Calculated properties

HSE06 ΔSCF on r2SCAN geometries predicts that an In atom (neighbours O at 2.09, 2.14, 2.19, 2.22, 2.36 and 2.52 Å; nearest metal Ga at 3.25 Å) in InGaZnO₄ quenched into the amorphous state at 3 K ps⁻¹ (melt-quench model no. 4, without defects) (remark: not checked against measurements; a learned potential made the glass) has a XPS chemical shift ΔE_b of the In 3d level relative to its mean in the defect-free film of 0.15 eV.